When N on O's site next to interstitial H in monoclinic HfO2 in P21/c is calculated with HSE, the pair binding energy for Fermi level in the middle of the gap (isolated defects minus complex) is 0.93 eV, the pair binding energy for Fermi level at the conduction band minimum (isolated defects minus complex) is -0.11 eV and the pair binding energy for neutral defects (isolated defects minus complex) is 4.79 eV.